DFT results

PBE gives ordered HgTe0.5S0.5 (P4/mmm) a cell volume per atom of 25.8 Å^3/atom.

PBE predicts that Sn2SrBa3O8 (Amm2) (remark: doubtful) has a hole effective mass mh* harmonically averaged over directions of 1.394 m_0.